DFT results

## second transition state in the aqueous cleavage of the Sn-O bond of Sn(OH)3-OIn(OH)2(H2O) (a cluster model of an oxide of In, Ga, Zn or Sn, such as IGZO or ITO) by HCl, 3 further explicit waters, etchant at 1 mol/L, its parts already together, a path on which the metal first binds the new group; at this point: Sn-O breaks
ωB97M-V/SMD//B3LYP-D4 results
IAO-derived charge of the tin center: 1.82 e
net atomic charge of the leaving O from IAO population analysis: -0.93 e